Simulation summary

| Formula | System | Functional | Remark | ΔBE(As 3d5/2) vs. the substrate peak [eV] |
|---|---|---|---|---|
| clean GaAs(110) | surface As atom (bonded to 3 Ga, and to C of the adsorbate; 0.5 Å below the adsorbate-free surface's top heavy atom) beside intact adsorbed hexafluorobutadiene, coverage 0.74 × 10¹⁴ cm⁻² | HSE06 ΔSCF on r2SCAN+rVV10 geometries | its lab check passed, but had no case like this | 0.79 |
| clean In₀.₅Ga₀.₅As(110) | surface As atom (bonded to Ga and As, and to Cl of the adsorbate; 0.1 Å above the adsorbate-free surface's top heavy atom) beside reacted ClF3 (split into Cl (on As and In), F (on Ga), F (on In) and F (on Ga and In)), coverage 0.69 × 10¹⁴ cm⁻² | HSE06 ΔSCF on r2SCAN+rVV10 geometries | its lab check passed, but had no case like this; the alloy is an ordered stand-in; other products may be lower; less sure, as electrons probably drifted into a level that the hole pulls down | 1.58 |